Computed values

A free-standing 2D crystal of AgP2BiSe6 (R-3) (2-layer stack) was studied in r²SCAN+D3(BJ), where its electron affinity equals 3.92 eV.

Within GGA-PBE, corundum-type In2O3 (R-3c) is found to have an energy of formation of -1.56 eV/atom. As measured, it has a formation enthalpy of -925.92 kJ/mol (α, 298 K).

The (11-20) surface plane of TiSi3C4 (P3m1) (6.3 Å thick layer) was studied in GGA-PBEsol, where its electron affinity equals 4.04 eV.

The (101) surface of gamma-TiAl (P4/mmm) (11.5 Å film) was studied in r²SCAN, where its calculated band gap equals 0.00 eV. Experiment gives bulk TiAl (phase not stated) a band gap of 0 eV (metallic, no gap).